Computed values

cubic Zn<sub>3</sub>N<sub>2</sub> by a search for surface states (r²SCAN) => calculated extent of unoccupied surface states into the band gap 0.00 eV, calculated extent of occupied surface states into the band gap 0.00 eV, calculated total in-gap energy width of surface states 0.00 eV
SrSi<sub>4</sub>O<sub>9</sub> [P321] by a search for surface states (r²SCAN) (remark: may differ on a face or cut of like energy; a learned potential puts a cut that couldn't be used 0.22 J/m² lower) => calculated extent of unoccupied surface states into the band gap 0.05 eV, calculated extent of occupied surface states into the band gap 0.77 eV, calculated total in-gap energy width of surface states 0.82 eV
In<sub>4</sub>SeS<sub>5</sub> [Pmmn] by a search for surface states (r²SCAN+rVV10) (remark: may differ on a face or cut of like energy; a learned potential puts a cut that couldn't be used 0.05 J/m² lower; the crystal distorts in a learned potential) => calculated extent of unoccupied surface states into the band gap 0.00 eV, calculated extent of occupied surface states into the band gap 0.00 eV, calculated total in-gap energy width of surface states 0.00 eV
CdZnBe<sub>2</sub>Te<sub>4</sub> [Pmn2<sub>1</sub>] by a search for surface states (r²SCAN+rVV10) (remark: may differ on a face or cut of like energy) => calculated extent of unoccupied surface states into the band gap 0.00 eV, calculated extent of occupied surface states into the band gap 0.00 eV, calculated total in-gap energy width of surface states 0.00 eV
CdBeSe<sub>2</sub> [Cc] by a search for surface states (r²SCAN+rVV10) (remark: may differ on a face or cut of like energy) => calculated extent of unoccupied surface states into the band gap 0.00 eV, calculated extent of occupied surface states into the band gap 0.00 eV, calculated total in-gap energy width of surface states 0.00 eV
SrPbS<sub>2</sub> [R-3m] by a search for surface states (r²SCAN+rVV10) (remark: may differ on a face or cut of like energy) => calculated extent of unoccupied surface states into the band gap 0.00 eV, calculated extent of occupied surface states into the band gap 0.00 eV, calculated total in-gap energy width of surface states 0.00 eV
Ba<sub>2</sub>(SO<sub>4</sub>)<sub>2</sub>·H<sub>2</sub>O [P3<sub>1</sub>21] by a search for surface states (r²SCAN) (remark: may differ on a face or cut of like energy) => calculated extent of unoccupied surface states into the band gap 0.01 eV, calculated extent of occupied surface states into the band gap 0.61 eV, calculated total in-gap energy width of surface states 0.61 eV
CdBeTe<sub>2</sub> [Cc] by a search for surface states (r²SCAN+rVV10) (remark: may differ on a face or cut of like energy) => calculated extent of unoccupied surface states into the band gap 0.00 eV, calculated extent of occupied surface states into the band gap 0.00 eV, calculated total in-gap energy width of surface states 0.00 eV
galena (PbS) by a search for surface states (r²SCAN+rVV10) => calculated extent of unoccupied surface states into the band gap 0.00 eV, calculated extent of occupied surface states into the band gap 0.00 eV, calculated total in-gap energy width of surface states 0.00 eV
InAlP<sub>2</sub> [Pmn2<sub>1</sub>] by a search for surface states (r²SCAN) (remark: may differ on a face or cut of like energy) => calculated extent of unoccupied surface states into the band gap 0.30 eV, calculated extent of occupied surface states into the band gap 0.00 eV, calculated total in-gap energy width of surface states 0.30 eV
Ag2Al6AsP3S4 [Pmc21] by a search for surface states (r²SCAN) => calculated extent of unoccupied surface states into the band gap 0.00 eV, calculated extent of occupied surface states into the band gap 0.06 eV, calculated total in-gap energy width of surface states 0.06 eV
Be<sub>3</sub>TeSe<sub>2</sub> [Imm2] by a search for surface states (r²SCAN+rVV10) (remark: may differ on a face or cut of like energy) => calculated extent of unoccupied surface states into the band gap 0.21 eV, calculated extent of occupied surface states into the band gap 0.00 eV, calculated total in-gap energy width of surface states 0.21 eV